Simulation summary

PBEsol gives Zr2Ru5Si3 in R-3m a volume of 14 Å³ per atom. r2SCAN+rVV10 gives SnSb2Te4 in R-3m a density of 6.33 g/cm³, an energy above competing phases of 0 meV/atom and a cohesive energy of 2.87 eV/atom. Measurements on SnSb2Te4 (R-3m) find a density of 6.493 g/cm³ (trigonal, calculated from lattice parameters). r2SCAN+rVV10 predicts that Ni7PtSi8(0 2 -1) surface in P-1 (spin polarization neglected) has a work function of 5.1 eV. r2SCAN gives Cd4TeS3 in R3m a calculated band gap of 0.2 eV.